First-principles data

Li2FeCrO4 (space group P-1) by r2SCAN+U → magnetic moment 0.25 μ_B/atom
Pd6Ag5Au (space group C2/m) by r2SCAN meta-GGA → ε_1 at 633 nm -6.5, imaginary dielectric function ε_2(633 nm) 16
Co7Ni5 (space group Pmm2) by r2SCAN meta-GGA → bulk resistivity times mean free path along the axis where the product is largest 10.7 ×10⁻¹⁶ Ω m², spin polarization of the current 71 %
Ca3ZnAl3 (space group C2/m) by r2SCAN meta-GGA → unscreened Drude plasma frequency ħω_p 3.20 eV, lowest of the three principal unscreened plasma energies 2.40 eV, ħω of the lowest plasmon 11.78 eV, −ε_1/ε_2 at 633 nm 0.50, solar absorptivity of the opaque material 39 %, daylight transmittance of a 10 nm film 33 %